compound & space group & system & theory & remark & density of electronic states g(E) within roughly 0.2 eV on either side of the Fermi level [states/eV per atom] \\
\hline
orthorhombic Ca3Zn & Pnma & (010) surface plane, film thickness 14.9 Å & GGA-PBEsol & - & 1.128 \\
TiAl2 & I41/amd & (001) surface, 6.0 Å film & r²SCAN & - & 0.390 \\
Mg3Pd3Ga2 & Cmcm & (001) surface, 6.5 Å film & GGA-PBEsol & doubtful & 0.316 \\
hexagonal Y6MoSb2 & P-62m & (10-10) surface plane, film thickness 14.0 Å & DFT-LDA & - & 0.868 \\